Simulation summary

Crystal  Symmetry  System  Functional  Result
BaB12H12  P31c  at 300 K  r²SCAN  Γ_4ph as a percentage of Γ_total for heat-carrying phonons 7; percentage of lattice thermal conductivity from wave-like tunnelling 5
triclinic Ni2CuTeO6  P1, triclinic  -  r²SCAN+U  square root of the a-axis mean-square displacement of Te at 298 K 0.053 angstrom; Te rms displacement from equilibrium along b, ⟨u_b²⟩^(1/2), at 298 K 0.054 angstrom; rms thermal displacement of Te atoms parallel to c at 298 K 0.054 angstrom; square root of the a-axis mean-square displacement of O at 298 K 0.072 angstrom; O rms displacement from equilibrium along b, ⟨u_b²⟩^(1/2), at 298 K 0.071 angstrom; rms thermal displacement of O atoms parallel to c at 298 K 0.074 angstrom
trigonal TiBiSbO6  P312, trigonal  calculated at 300 K  r²SCAN  lattice component of thermal conductivity (κl) 1.8 W/m·K; κL (isotopically pure) 1.8 W/m·K; lattice thermal conductivity κL for 100 nm grains 1.7 W/m·K; lattice heat diffusivity 0.75 mm²/s; heat-capacity-weighted anharmonic phonon linewidth as a percentage of frequency 4.4
triclinic C30H15IN9  P1, triclinic  -  r²SCAN+rVV10  hydrogen 1s occupation number per atom 0.7